Calculated properties

* AuLi3O3 (P4_2/mnm): HSEsol magnetic moment per atom 0.0 μB/atom